Calculated properties

The solute Pd on the (110) surface of Mo (molybdenum) [Im-3m] (stepped (5 4 -1) surface without reconstruction, 11.5 Å terraces, steps parallel to [1-11], one first-layer Mo at the bottom of the step replaced by Pd every 8.1 Å along the step) was studied in DFT-PBEsol (remark: converged only to about 0.04 eV), where its work function change relative to the clean surface equals 0.03 eV.
The solute Co on the (111) surface of Rh [Fm-3m] (unreconstructed, with the B step (close-packed, with a triangular microfacet), on the vicinal (332) surface with terraces 12.3 Å wide, one Co per 8.0 Å of step, with Co in place of a top-layer Rh atom at the step's foot) was studied in DFT-PBEsol (remark: converged only to about 0.04 eV), where its work function change relative to the clean surface equals 0.09 eV.
Within DFT-PBEsol, adsorbed atomic P on the (0001) surface of Ru (ruthenium) [P63/mmc] (unreconstructed vicinal (01-19), alternating A and B steps, mean terrace width 10.5 Å, P at the A step (close-packed, square microfacet), one per 8.1 Å of step, bonded to 2 step-foot, 2 step-edge and 1 terrace Ru) (remark: converged only to about 0.04 eV) is found to have a work function change relative to the clean surface of 0.06 eV.
Within DFT-PBEsol, the solute Si on the (111) surface of Ir (iridium) [Fm-3m] (Si_ad bound to the close-packed B-step with a triangular microfacet, one adatom per 8.1 Å step length, non-reconstructed (332) vicinal slab, 12.5 Å terraces) (remark: converged only to about 0.04 eV) is found to have a work function change relative to the clean surface of -0.02 eV.
Within DFT-PBEsol, the solute Au on the (111) surface of Cu [Fm-3m] (unreconstructed, with the B step (close-packed, with a triangular microfacet), on the vicinal (332) surface with terraces 11.7 Å wide, one Au per 7.6 Å of step, with Au in place of a top-layer Cu atom in the terrace's middle) (remark: converged only to about 0.04 eV) is found to have a work function change relative to the clean surface of 0.07 eV.